First-principles data

At the HSE06 hybrid DFT level, VPd2NiGe2 [P21/m] shows a calculated band gap E_g of 0.00 eV.

According to HSE06 hybrid DFT, ScRhCu2(100) surface [I4/mmm, no. 139] (5.5 Å thin film) has a calculated band gap E_g of 0.00 eV.

According to sX-LDA, Zn3Cd3S4Se2 [P1, no. 1] has a calculated band gap E_g of 1.83 eV.

According to HSE06 hybrid DFT, the (001) surface of RhSb [Pnma] (9.5 Å film) has a calculated band gap E_g of 0.00 eV.

At the HLE16 level, In2AlNP2 [Imm2, no. 44] shows a calculated band gap E_g of 0.50 eV.

According to GGA-PBEsol, Y2RhPd [I4/mmm, no. 139] has a calculated band gap E_g of 0.00 eV.

At the r2SCAN meta-GGA level, the (110) surface of MnFe3PtNi3 [P4mm] (7.3 Å film) shows a calculated band gap E_g of 0.00 eV.

At the LC-ωPBE level, ordered BeZn2.5Hg1.5Te5 [Pm, no. 6] shows a calculated band gap E_g of 6.06 eV.

At the HSE06 hybrid DFT level, ordered Ga0.5Al1.5NAs [Cmm2, no. 35] shows a calculated band gap E_g of 0.00 eV.

At the HISS level, the (110) surface of Ca3CuN2O [P4/mmm] (9.8 Å film) shows a calculated band gap E_g of 0.00 eV.

At the HSE06 hybrid DFT level, a thin (001)-oriented layer of Co3PtNi2 (thickness ≈ 10 Å) shows a calculated band gap E_g of 0.00 eV.

At the HISS level, Hf2RhAu3(110) surface [P4mm, no. 99] (9.8 Å thin film) shows a calculated band gap E_g of 0.00 eV.

According to rVV10, Cd3Hg2SeTe4 [R3m] has a calculated band gap E_g of 0.00 eV.

At the HSE06 hybrid DFT level, ScZr2Co(100) surface [Pnma, no. 62] (6.2 Å thin film) shows a calculated band gap E_g of 0.00 eV.

At the HSE12 level, AlCu [P21/m, no. 11] shows a calculated band gap E_g of 0.00 eV. In experiments on AlCu (C2/m), the band gap is 0 eV (metallic, no gap).

According to HSE12s, a thin (001)-oriented layer of Mg2Pd4Sn3 (~9 Å thick ({0001} of the parent hexagonal lattice)) has a calculated band gap E_g of 0.00 eV.

At the GGA-PBEsol level, Rb2LiRhBr6(10-10) surface [P-3m1, no. 164] (12.6 Å thin film) shows a calculated band gap E_g of 1.47 eV.

According to r2SCAN+D4, InTeS [P21/c] has a calculated band gap E_g of 0.00 eV.

According to r2SCAN meta-GGA, Mg2ZrPb [P4/mmm, no. 123] has a calculated band gap E_g of 0.00 eV.

At the HSE06 hybrid DFT level, a thin (100)-oriented layer of Na4InBr5 (approx. thickness: 14 Å, orientation: {310} (parent cubic basis), substitution: Li for outermost Na) shows a calculated band gap E_g of 3.00 eV.

According to GGA-PBEsol, Hf5TaRu6(001) surface [Immm, no. 71] (13.6 Å thin film) has a calculated band gap E_g of 0.00 eV.

According to HSE06+D3(BJ), an isolated sheet of MoReS3Te [Pmn21, no. 31] (layer count 4) has a calculated band gap E_g of 0.00 eV.

According to HSE06@PBE, an isolated sheet of ordered WS1.5Se0.5 [Cm, no. 8] (1 layer thick) has a calculated band gap E_g of 2.31 eV.

At the GGA-PBEsol level, Fe9PtPd2(0001) surface [P-3m1, no. 164] (6.4 Å thin film) shows a calculated band gap E_g of 0.00 eV.